First-principles data

GGA-PBE run on B2 IrAl in Pm-3m finished: magnetic moment = 0.00 μB/atom